HfVPb3S10 [P3m1] by HSE06+D3(BJ) => max. atomic spin moment m_s 1.271 Bohr magnetons
C5H8Cl8V2O5 [P21/c] by r²SCAN+D3(BJ)-ATM => harmonic average of the effective mass of holes over crystal directions 5.396 m0
Sr2Au6Sn [Fm-3m] by MS1 => density of states within about 0.2 eV of the Fermi energy 0.345 states/eV per atom
PtNi [R-3m], no spin by WC => density of states within about 0.4 eV of the Fermi energy 1.924 states/eV per atom